r2SCAN run on ScTeCl, two-dimensional (2D) nanosheet, ε_xx = +2%, other strain components zero, x ∥ shortest lattice vector finished: mean distance to the nearest neighbour = 2.456 Å, height between the outermost atoms = 5.921 Å, shortest distance from Sc to its first shell of neighbours = 2.264 Å, longest distance from Sc to its first shell of neighbours = 2.264 Å